compound, symmetry, case, functional, remark, result
ordered AlP0.5As0.5, R3m, +1.2% (0001) biaxial strain, LDA, -, "energy relative to the unstrained cell 3.328 meV/atom; mean in-plane stress, positive in tension 2.075 GPa"
γ-Ge3N4, -, "under biaxial strain of +2% in the (111) plane, other dimensions fixed", PET-OMat-S (machine-learned potential), -, "energy relative to the unstrained cell 13.29 meV/atom; mean in-plane stress, positive in tension 9.872 GPa"
InAlPAs, Pmm2, -1.5% biaxial strain in the (001) plane, SevenNet-l3i5 (machine-learned potential), -, "energy relative to the unstrained cell 3.368 meV/atom; mean in-plane stress, positive in tension -1.451 GPa"
chalcopyrite BeGeP2, -, "ε = +3% along [001], all other strain components zero", PBEsol, -, "energy relative to the unstrained cell 7.367 meV/atom; uniaxial stress, positive in tension 4.564 GPa"
TiSi2O6, C222, -2.4% uniaxial deformation along [010], r²SCAN, -, "energy relative to the unstrained cell 2.399 meV/atom; uniaxial stress, positive in tension -1.928 GPa"
MnFeNi6, P4/mmm, "+1.5% biaxial strain in the (100) plane, other dimensions held", MACE-MPA-0 (machine-learned potential), -, "energy relative to the unstrained cell 6.592 meV/atom; mean in-plane stress, positive in tension 5.986 GPa"
PbSi3C2Ge2, Cmm2, -3% uniaxial deformation along [001], SevenNet-l3i5 (machine-learned potential), doubtful: it relaxed to a cell whose proportions differ from the given one's by over 8%, "energy relative to the unstrained cell 2.489 meV/atom; uniaxial stress, positive in tension -1.533 GPa"
ZnO, F-43m, +2% biaxial strain in the (111) plane, Tersoff (force field), -, "energy relative to the unstrained cell 6.501 meV/atom; mean in-plane stress, positive in tension 4.420 GPa"
SiO2, Ima2, +1% (001) biaxial strain, WC, -, "energy relative to the unstrained cell 1.292 meV/atom; mean in-plane stress, positive in tension 1.193 GPa"
InGa6Sb7, Imm2, +1.5% uniaxial deformation along [010], r2SCAN+D3(BJ), -, "energy relative to the unstrained cell 1.803 meV/atom; uniaxial stress, positive in tension 1.298 GPa"
MnFeCo2, Imm2, -2.4% biaxial strain in the (001) plane, MEAM (force field), -, "energy relative to the unstrained cell 15.79 meV/atom; mean in-plane stress, positive in tension -9.656 GPa"
MoNiP2, P-3m1, -0.8% biaxial strain in the (0001) plane, MACE-MPA-0 (machine-learned potential), -, "energy relative to the unstrained cell 1.269 meV/atom; mean in-plane stress, positive in tension -1.937 GPa"